Calculated properties

defect complex V_O + 2 H near the heterointerface of an amorphous HfO2 film on amorphous SiO2, 1.5 angstroms inside the SiO2 (amorphous) from interface 1
functional: hybrid DFT (HSE06)
remark: one site in one model; not checked against measurements
Eb relative to 2 free H atoms (positive if bound), at fixed charge q = +2: 5.12 eV
Eb relative to 2 free H atoms (positive if bound), at fixed charge q = +1: 4.75 eV
E_bind(2 H) referenced to free atoms, positive for binding, at EF = midgap of a-HfO2: 5.12 eV

an O vacancy with added 2 H near the interface of orthorhombic Hf0.5Zr0.5O2(100) on amorphous SiO2, 5.7 Å into the amorphous SiO2 from interface 1
functional: hybrid DFT (HSE06)
remark: one site in one model; not checked against measurements
Eb relative to 2 free H atoms (positive if bound), at fixed charge q = 0: 6.02 eV
binding energy (positive if bound) relative to 2 free H atoms (Fermi level at the CBM of orthorhombic Hf0.5Zr0.5O2): 6.02 eV